First-principles data

Task: estimate the PBEsol result for tetragonal LiFeSn (P4/nmm).
Answer: magnetic moment per atom 0.00 μB/atom

Q: What does PBE give for rhombohedral Dy₂AuAl₆Si₄ (R3̄m) (remark: 4f levels left out)?
A: The theoretical band gap is 0.00 eV.